DFT results

## monoclinic HfO$_2$ [P2$_1$/c], Zr–Sn defect pair ($\mathrm{Zr_{Hf}}$–$\mathrm{Sn_{Hf}}$), charge -2, atom: Zr with 7 O at 1.98 to 2.28 Å, part of the defect
PBEsol ΔSCF on r²SCAN geometries results
remark: such values missed their lab check, which had only other elements
Zr 3d XPS chemical shift vs. Zr on the Hf site (q = 0): -0.88 eV

## β-Ga2O3 [C2/m], N on O's site next to Zr on Ga's site, charge 0, on the O site with 4 Ga at 1.87 to 2.07 Å and the Ga site with 6 O at 1.94 to 2.07 Å, atom: Zr with 5 O at 2.02 to 2.23 Å and 1 N at 2.11 Å, part of the defect
HSE06 ΔSCF on r²SCAN geometries results
remark: such values missed their lab check, which had only other elements
Zr 3d XPS chemical shift vs. Zr on the Ga site (q = +1): -0.93 eV